La₂Ru in R3̄m, No. 166 was studied in r2SCAN+rVV10, where its formation energy per atom equals -0.22 eV/atom.
Cl₆MgNiRb₂ in P3̄m1, No. 164 was studied in r2SCAN+rVV10, where its formation energy per atom equals -1.97 eV/atom.
BaSb in P63/mmc was studied in r2SCAN+rVV10, where its net magnetization equals 0.00 μ_B/atom.
Within PBE, Li2SnF6 in Cmce is found to have a volume per atom of 14.8 Å³ per atom.
Within PBE, Hg₂Na₅ in C2/c, No. 15 is found to have a net magnetization of 0.00 μ_B/atom.
Within r2SCAN, FeNi in R3̄m, No. 166 is found to have a formation energy per atom of 0.00 eV/atom.
CHf₂N₄ in P3̄m1, No. 164 was studied in PBE, where its theoretical density equals 8.05 g/cm3, its signed distance to the hull of all other phases (positive above) equals -17 meV per atom and its cohesion energy equals 7.04 eV/atom.
Within r2SCAN+rVV10, K3InBr4 in Fmm2 is found to have a theoretical density of 3.28 g/cm3 and a cohesion energy of 3.07 eV/atom.
Within HSE06, LuAc2ScO6 in C2/m is found to have a calculated minimum direct band gap of 4.05 eV, a theoretical density of 8.80 g/cm3 and a signed distance to the hull of all other phases (positive above) of 138 meV per atom.
Ho₂NbO₇Tm in Cm, No. 8 was studied in PBE, where its theoretical density equals 8.00 g/cm3 and its signed distance to the hull of all other phases (positive above) equals 30 meV per atom.
Within r2SCAN+rVV10, CrO₇P₂ in P2₁, No. 4 is found to have a maximum on-site magnetic moment of 1.71 μB, a magnetisation μ0M of 0.19 T and an energy change from FM to the most stable non-FM ordering of 5.6 meV per magnetic atom.
Na₃Ni₂O₆Sb in C2/m, No. 12 was studied in r2SCAN, where its calculated minimum direct band gap equals 2.68 eV.
Be₅Ni in F4̄3m, No. 216 was studied in PBE, where its theoretical density equals 3.53 g/cm3, its signed distance to the hull of all other phases (positive above) equals -19 meV per atom, its cohesion energy equals 4.15 eV/atom and its D(EF) equals 0.18 per eV per atom.
BaPtSi in I41md was studied in PBE, where its volume per atom equals 25.2 Å³ per atom.
Sb₄Se₃ in R3̄m, No. 166 was studied in PBE, where its theoretical density equals 5.83 g/cm3, its signed distance to the hull of all other phases (positive above) equals 10 meV per atom, its cohesion energy equals 2.84 eV/atom and its D(EF) equals 0.03 per eV per atom.
Within PBE, CsRb in Fm-3m is found to have a theoretical density of 1.59 g/cm3, a signed distance to the hull of all other phases (positive above) of 92 meV per atom, a cohesion energy of 0.65 eV/atom and a D(EF) of 1.02 per eV per atom.